Simulation summary

* interstitial C atom close to the interface between SiO2 and 4H-SiC(11-20), 6.4 Å into the 4H-SiC from interface 1, bonded to 1 C + 2 Si at charge +2, bonded to 1 C + 3 Si at charge -2: HSE06 (remark: one site in one model; this method missed its lab check) vertical level above valence band of 4H-SiC (charge +1 to 0) 2.14 eV, relaxation energy after the vertical transition (charge +1 to 0) 0.53 eV, vertical level above valence band of 4H-SiC (charge 0 to +1) 1.13 eV, relaxation energy after the vertical transition (charge 0 to +1) 0.48 eV, mass-weighted displacement ΔQ between the charge states (+1/0) 1.1 amu^½ Å